Computed values

Compound, Symmetry, Method, Energy of formation [eV per atom]
Mg₈YSr₂NaN₈, C2/m, DFT (r2SCAN), -0.88